Calculated properties

Within r²SCAN-D4//ωB97X-D3(BJ), the bimolecular gas-phase exchange In(C2H5)2F + Zn(C2H5)2 → In(C2H5)3 + Zn(C2H5)F (remark: not checked against measurements; the saddle lies below the separated products; part of the path wasn't followed, so the barrier may be higher) is found to have a singlet TS enthalpy at 298 K with respect to the isolated reactants of -56.7 kJ/mol. Within CCSD(T)//ωB97X-D3(BJ), vapor-phase SiF2 insertion into a bond of CuI producing Cu(SiF2I) (remark: the same calculation in ωB97M-V missed its lab check on activation energies; part of the path wasn't followed, so the barrier may be higher; its basis overbinds saddles with such heavy atoms, so the barrier is probably too low) is found to have a singlet TS enthalpy at 298 K with respect to the isolated reactants of -86.4 kJ/mol. Within r²SCAN-D4//ωB97X-D3(BJ), the gas-phase ligand exchange Rh(hfac)(CO)2 + Si2H6 → RhH(CO)2 + CF3C(O)CHC(CF3)OSiH2SiH3 (hfac: hexafluoroacetylacetonate) (remark: not checked against measurements) is found to have a relative enthalpy ΔH of the singlet TS in step 2 of 2 at 298 K (separated reactants as zero) of 114.5 kJ/mol. Within PBE0-D3(BJ)//ωB97X-D3(BJ), the gas-phase oxidative addition of N2H4 to NiCl2 to form Ni(NH2)2Cl2 (remark: the same calculation in ωB97M-V missed its lab check on activation energies; spin-contaminated) is found to have an enthalpy of the activated complex at 298 K relative to the separated-reactant asymptote (triplet route, elementary step 2 of 2) of 82.4 kJ/mol. the bimolecular gas-phase exchange W(CH3)3F3 + Al(CH3)3 → W(CH3)4F2 + Al(CH3)2F was studied in PW6B95-D3(BJ)//ωB97X-D3(BJ) (remark: not checked against measurements), where its relative enthalpy ΔH of the singlet TS in step 1 of 2 at 298 K (separated reactants as zero) equals -53.7 kJ/mol. the gas-phase protolysis Co(EtCp)2 + HI → Co(EtCp)I + EtCpH (EtCpH: 1-ethylcyclopentadiene) was studied in PBE0-D3(BJ)//ωB97X-D3(BJ) (remark: the same calculation in ωB97M-V missed its lab check on activation energies), where its relative enthalpy of the transition state at 298 K, doublet path, step 2/2, versus separated reactants equals 31.1 kJ/mol. the gas-phase formation of CH3Si(CH3)2PH2 and HCl from SiCl(CH3)3 and PH3 by protonolysis was studied in PW6B95-D3(BJ)//ωB97X-D3(BJ) (remark: the same calculation in ωB97M-V missed its lab check on activation energies), where its relative enthalpy ΔH of the singlet TS in step 2 of 2 at 298 K (separated reactants as zero) equals 148.2 kJ/mol. the gas-phase ligand exchange Ir(acac)(cod) + Al(CH3)2Cl → Ir(cod)Cl + Al(acac)(CH3)2 (acac: acetylacetonate, cod: 1,5-cyclooctadiene) was studied in r²SCAN-D4//ωB97X-D3(BJ) (remark: not checked against measurements; one step's saddle wasn't found in DFT), where its relative enthalpy ΔH of the singlet TS in step 2 of 2 at 298 K (separated reactants as zero) equals -82.0 kJ/mol.